DFT results

trigonal KSrBiCl₆ (P3̄1c) / r²SCAN+rVV10 / absolute value of eQV_zz/h at the strontium nucleus: 18.0 MHz / highest-frequency Sr NQR line: 3.00 MHz / electric field gradient Vzz at Bi: 2.50 ×10²¹ V/m² / electric field gradient asymmetry η at the bismuth nucleus: 0.00 / absolute value of eQV_zz/h at the bismuth nucleus: 25.6 MHz / highest-frequency Bi NQR line: 4.26 MHz
tetragonal ScZrInGa (P4mm) / r2SCAN meta-GGA / absolute value of eQV_zz/h at the zirconium nucleus: 14.0 MHz / highest-frequency Zr NQR line: 4.20 MHz / electric field gradient Vzz at In: -13.2 ×10²¹ V/m² / electric field gradient asymmetry η at the indium nucleus: 0.00 / absolute value of eQV_zz/h at the indium nucleus: 247 MHz / highest-frequency In NQR line: 41.1 MHz
tetragonal Ca₂MnPd₃Ge₄ (P4̄m2) / r2SCAN meta-GGA / absolute value of eQV_zz/h at the manganese nucleus: 10.7 MHz / highest-frequency Mn NQR line: 3.20 MHz
tetragonal Sr₂Pt₇GaP₃ (I4̄m2) / r2SCAN meta-GGA / absolute value of eQV_zz/h at the gallium nucleus: 2.15 MHz / highest-frequency Ga NQR line: 1.07 MHz
orthorhombic CaRuCu (Imma) / r2SCAN meta-GGA / absolute value of eQV_zz/h at the ruthenium nucleus: 179 MHz / highest-frequency Ru NQR line: 53.7 MHz / electric field gradient Vzz at Cu: -6.33 ×10²¹ V/m² / electric field gradient asymmetry η at the copper nucleus: 0.18 / absolute value of eQV_zz/h at the copper nucleus: 33.7 MHz / highest-frequency Cu NQR line: 16.9 MHz
Ca4AlSn3 (I4/mcm) / r2SCAN meta-GGA / absolute value of eQV_zz/h at the aluminum nucleus: 0.217 MHz / highest-frequency Al NQR line: 0.065 MHz
CaCu2AgAl2 (Cmmm) / r2SCAN meta-GGA / absolute value of eQV_zz/h at the aluminum nucleus: 7.60 MHz / highest-frequency Al NQR line: 2.11 MHz
monoclinic C₁₄H₁₆N₂O₂S₄ (P2₁/c) / r²SCAN+rVV10 / absolute value of eQV_zz/h at the nitrogen nucleus: 2.51 MHz / highest-frequency N NQR line: 2.11 MHz
RbTiTe2 (C2/c) / r²SCAN+rVV10 / absolute value of eQV_zz/h at the titanium nucleus: 21.5 MHz / highest-frequency Ti NQR line: 4.57 MHz / electric field gradient Vzz at Te: 5.73 ×10²¹ V/m² / electric field gradient asymmetry η at the tellurium nucleus: 0.59
hexagonal Ti₆VBi₂ (P6̄2m) / r2SCAN meta-GGA / absolute value of eQV_zz/h at the bismuth nucleus: 174 MHz / highest-frequency Bi NQR line: 29.1 MHz
HfCoCu (Cmcm) / r2SCAN meta-GGA / absolute value of eQV_zz/h at the cobalt nucleus: 11.7 MHz / highest-frequency Co NQR line: 2.39 MHz / electric field gradient Vzz at Cu: 4.69 ×10²¹ V/m² / electric field gradient asymmetry η at the copper nucleus: 0.09 / absolute value of eQV_zz/h at the copper nucleus: 24.9 MHz / highest-frequency Cu NQR line: 12.5 MHz
orthorhombic Mg₂Au₈Al (Immm) / r2SCAN meta-GGA / absolute value of eQV_zz/h at the aluminum nucleus: 10.7 MHz / highest-frequency Al NQR line: 3.17 MHz
Ti2VSi2 (P4/mbm) / r2SCAN meta-GGA / absolute value of eQV_zz/h at the vanadium nucleus: 1.87 MHz / highest-frequency V NQR line: 0.402 MHz / electric field gradient Vzz at Si: 1.51 ×10²¹ V/m² / electric field gradient asymmetry η at the silicon nucleus: 0.95
tetragonal CaAu₂Ga₂ (I4/mmm) / r2SCAN meta-GGA / absolute value of eQV_zz/h at the gallium nucleus: 11.1 MHz / highest-frequency Ga NQR line: 5.55 MHz
monoclinic Cu₂NiF₉ (C2) / r²SCAN+U / absolute value of eQV_zz/h at the nickel nucleus: 61.2 MHz / highest-frequency Ni NQR line: 30.8 MHz
TlAg3HfS4 (P-43m) / r²SCAN+rVV10 / absolute value of eQV_zz/h at the sulfur nucleus: 7.31 MHz / highest-frequency S NQR line: 3.66 MHz
tetragonal Ti₂NbZn₃ (P4/mmm) / r2SCAN meta-GGA / absolute value of eQV_zz/h at the niobium nucleus: 55.5 MHz / highest-frequency Nb NQR line: 9.24 MHz
triclinic MnC₆H₂O₄N₂·2H₂O (P1̄) / r²SCAN+rVV10 / absolute value of eQV_zz/h at the nitrogen nucleus: 4.25 MHz / highest-frequency N NQR line: 3.64 MHz
monoclinic Ba₂GeTe₃ (C2/c) / r²SCAN+rVV10 / absolute value of eQV_zz/h at the germanium nucleus: 41.4 MHz / highest-frequency Ge NQR line: 6.89 MHz
tetragonal BaMg₂PtZn (I4mm) / r2SCAN meta-GGA / absolute value of eQV_zz/h at the magnesium nucleus: 5.17 MHz / highest-frequency Mg NQR line: 1.47 MHz / electric field gradient Vzz at Zn: -6.10 ×10²¹ V/m² / electric field gradient asymmetry η at the zinc nucleus: 0.00 / absolute value of eQV_zz/h at the zinc nucleus: 18.0 MHz / highest-frequency Zn NQR line: 5.40 MHz
monoclinic Cu₂Ge(PO₄)₂(OH)₂·4H₂O (P2₁/c) / r²SCAN+U / absolute value of eQV_zz/h at the germanium nucleus: 37.6 MHz / highest-frequency Ge NQR line: 6.15 MHz / electric field gradient Vzz at P: -1.81 ×10²¹ V/m² / electric field gradient asymmetry η at the phosphorus nucleus: 0.76
triclinic C₁₇H₁₉IrOS (P1̄) / r²SCAN+rVV10 / absolute value of eQV_zz/h at the sulfur nucleus: 19.4 MHz / highest-frequency S NQR line: 11.2 MHz
orthorhombic RbK₂Sn₂Br₇ (Imm2) / r²SCAN+rVV10 / absolute value of eQV_zz/h at the potassium nucleus: 2.47 MHz / highest-frequency K NQR line: 1.41 MHz / electric field gradient Vzz at Sn: -10.2 ×10²¹ V/m² / electric field gradient asymmetry η at the tin nucleus: 0.59
trigonal TlYVCl₆ (P3̄1c) / r²SCAN+U+rVV10 / absolute value of eQV_zz/h at the vanadium nucleus: 0.160 MHz / highest-frequency V NQR line: 0.034 MHz / electric field gradient Vzz at Cl: -5.39 ×10²¹ V/m² / electric field gradient asymmetry η at the chlorine nucleus: 0.54 / absolute value of eQV_zz/h at the chlorine nucleus: 10.7 MHz / highest-frequency Cl NQR line: 5.58 MHz
orthorhombic CsCu₂H₃ (Cmcm) / r2SCAN meta-GGA / absolute value of eQV_zz/h at the copper nucleus: 39.8 MHz / highest-frequency Cu NQR line: 22.7 MHz
tetragonal Zr₂Co₅AlB₂ (P4/mbm) / r2SCAN meta-GGA / absolute value of eQV_zz/h at the aluminum nucleus: 3.69 MHz / highest-frequency Al NQR line: 1.11 MHz / electric field gradient Vzz at B: -0.16 ×10²¹ V/m² / electric field gradient asymmetry η at the boron nucleus: 0.99 / absolute value of eQV_zz/h at the boron nucleus: 0.158 MHz / highest-frequency B NQR line: 0.091 MHz
orthorhombic MoInSn (Fddd) / r2SCAN meta-GGA / absolute value of eQV_zz/h at the indium nucleus: 529 MHz / highest-frequency In NQR line: 83.2 MHz / electric field gradient Vzz at Sn: -24.9 ×10²¹ V/m² / electric field gradient asymmetry η at the tin nucleus: 0.67
LiCuO (I4/mmm) / r2SCAN meta-GGA / absolute value of eQV_zz/h at the copper nucleus: 42.7 MHz / highest-frequency Cu NQR line: 21.4 MHz / electric field gradient Vzz at O: -5.90 ×10²¹ V/m² / electric field gradient asymmetry η at the oxygen nucleus: 0.00 / absolute value of eQV_zz/h at the oxygen nucleus: 3.65 MHz / highest-frequency O NQR line: 1.10 MHz
rhombohedral BaNi₃V₂O₈(OH)₂ (R3̄m) / r²SCAN+U / absolute value of eQV_zz/h at the nickel nucleus: 36.2 MHz / highest-frequency Ni NQR line: 18.1 MHz / electric field gradient Vzz at V: -0.55 ×10²¹ V/m² / electric field gradient asymmetry η at the vanadium nucleus: 0.05 / absolute value of eQV_zz/h at the vanadium nucleus: 0.686 MHz / highest-frequency V NQR line: 0.147 MHz
monoclinic LiSr₃BiO₆ (C2/c) / r2SCAN meta-GGA / absolute value of eQV_zz/h at the bismuth nucleus: 18.7 MHz / highest-frequency Bi NQR line: 3.02 MHz
monoclinic CrTaTe₄ (C2/m) / r²SCAN+rVV10 / absolute value of eQV_zz/h at the tantalum nucleus: 1190 MHz / highest-frequency Ta NQR line: 244 MHz
cubic Cs₃Re₄O₄(PO₄)₃ (P4̄3m) / r2SCAN meta-GGA / absolute value of eQV_zz/h at the rhenium nucleus: 498 MHz / highest-frequency Re NQR line: 147 MHz / electric field gradient Vzz at P: -1.08 ×10²¹ V/m² / electric field gradient asymmetry η at the phosphorus nucleus: 0.17